DFT results

According to derived from a calculation of effective masses (r2SCAN on HSE06+D3's structure, without spin-orbit coupling), Br$_2$Cd$_2$S [R$\bar{3}$m] has a mean in-plane m$_e$* (r²SCAN) of 0.32 m₀.